DFT results

When the (010) In2AlAs2Sb surface [Imm2, orthorhombic] (8.6 Å thick) is calculated with PBE+D3, the computed energy gap is 0.76 eV.